Simulation summary

## monoclinic ZrO2(-111) hydroxylated to 4.5 bridged OH groups/nm², surface Zr atom (bonded to 6 O, and to Cl of the adsorbate; 1.5 Å below the adsorbate-free surface's top heavy atom) beside reacted SOCl2 (split into OS (on O and Zr), HCl (with H from the slab, on Zr) and Cl (on Zr)), coverage = 0.75/nm2
r²SCAN on r²SCAN+rVV10 geometries results
remark: other products may be lower
ground-state QTAIM charge of Zr: 2.64 e
QTAIM charge of Zr in the presence of the core hole, including the hole's charge: 2.67 e